DFT results

- CdBeO₂ (I4̄2d), P = 12 GPa: PBEsol lowest optical-branch frequency at the BZ center (negative for an imaginary mode) 121.5 cm^-1, average electronic part of the relative permittivity 4.678, directionally averaged long-wavelength refractive index 2.163, Δn (n_e − n_o) 0.000